Calculated properties

We ran r2SCAN meta-GGA on monoclinic Sr₆Pd₅O₁₅ [C2, #5] and found that its single-crystal elastic constant C11 is 185 GPa, its single-crystal elastic constant C12 is 58.7 GPa, its single-crystal elastic constant C13 is 92.8 GPa, its single-crystal elastic constant C22 is 140 GPa, its single-crystal elastic constant C23 is 71.2 GPa and its single-crystal elastic constant C33 is 135 GPa. We ran r2SCAN+rVV10 on triclinic C₆H₆I₂N₂O [P1̄, #2] and found that its single-crystal elastic constant C45 is -9.0 GPa, its single-crystal elastic constant C46 is -3.2 GPa and its single-crystal elastic constant C56 is 1.0 GPa. We ran r2SCAN+rVV10 on monoclinic CoRh₂Te₆ [C2/m, #12] and found that its single-crystal elastic constant C44 is 18.1 GPa, its single-crystal elastic constant C55 is 20.5 GPa, its single-crystal elastic constant C66 is 34.3 GPa, its single-crystal elastic constant C15 is 6.5 GPa, its single-crystal elastic constant C25 is 16.9 GPa and its single-crystal elastic constant C35 is 18.0 GPa. When ZrOF2 [Pnna] is calculated with r2SCAN meta-GGA, the single-crystal elastic constant C11 is 47.4 GPa, the single-crystal elastic constant C12 is 12.1 GPa, the single-crystal elastic constant C13 is 41.1 GPa, the single-crystal elastic constant C22 is 38.1 GPa, the single-crystal elastic constant C23 is 31.5 GPa and the single-crystal elastic constant C33 is 76.4 GPa. We ran r2SCAN meta-GGA on Ti4Ta2C5 [C2/m] and found that its single-crystal elastic constant C46 is 23.9 GPa. When orthorhombic La₆AgIn₅ [Cmmm, #65] is calculated with r2SCAN meta-GGA (remark: elastically unstable), the single-crystal elastic constant C11 is 86.2 GPa, the single-crystal elastic constant C12 is 19.4 GPa, the single-crystal elastic constant C13 is 47.0 GPa, the single-crystal elastic constant C22 is 88.3 GPa, the single-crystal elastic constant C23 is 38.2 GPa and the single-crystal elastic constant C33 is 59.0 GPa. When Ag2ScGaSe4 [I-4] is calculated with r2SCAN+rVV10, the single-crystal elastic constant C16 is -0.3 GPa. When tetragonal La₂Zn [I4/mmm, #139] is calculated with r2SCAN meta-GGA, the single-crystal elastic constant C11 is 67.0 GPa, the single-crystal elastic constant C12 is 22.9 GPa, the single-crystal elastic constant C13 is 25.0 GPa, the single-crystal elastic constant C33 is 49.0 GPa, the single-crystal elastic constant C44 is 30.6 GPa and the single-crystal elastic constant C66 is 24.0 GPa.